Crystal & Functional & Remark & Result \\
\hline
glassy Ta–Hf–Al–O (23.7 at.% Ta, 4.2 at.% Hf, 1.8 at.% Al and 70.3 at.% O) & r2SCAN+rVV10 & a learned potential made the glass; this method failed its lab check; its conductivities tend to be low & vibrational thermal conductivity at 100 K in the Allen–Feldman model 0.348 W m⁻¹ K⁻¹; vibrational thermal conductivity at 150 K in the Allen–Feldman model 0.463 W m⁻¹ K⁻¹; vibrational thermal conductivity at 200 K in the Allen–Feldman model 0.547 W m⁻¹ K⁻¹; vibrational thermal conductivity at 250 K in the Allen–Feldman model 0.610 W m⁻¹ K⁻¹; vibrational thermal conductivity at 400 K in the Allen–Feldman model 0.722 W m⁻¹ K⁻¹; vibrational thermal conductivity at 500 K in the Allen–Feldman model 0.760 W m⁻¹ K⁻¹ \\
glassy SiSe (atomic ratio Si:Se = 48:52) & r2SCAN+rVV10 & a learned potential made the glass & ρ 3.233 g/cc; Young's modulus of elasticity 29.018 GPa; average atomic coordination 2.960; average bond length 2.317 Å; formation energy -0.259 eV atom⁻¹ \\